Calculated properties

SnSSe (No. 12), atomically thin sheet, 2-layer stack
functional: PBE+D3(BJ)
average nearest-neighbor distance ⟨d_NN⟩: 2.629 Å
vertical height h between the lowest and highest atoms: 9.202 Å
mean interlayer d-spacing: 5.950 Å

(110) CoNiGeSi surface (No. 25), d_slab = 8.9 Å
functional: GGA-PBEsol
average nearest-neighbor distance ⟨d_NN⟩: 2.314 Å
film thickness (nucleus to nucleus): 7.096 Å
shortest interatomic distance: 2.266 Å